Computed values

According to r2SCAN with HSE06 band edges, interstitial Ba in Ba3Nb2O2(PO4)4 [P-1] (in the growth that favours it most) (remark: further charges may be stable) has a defect formation energy at mid-gap of 0.15 eV.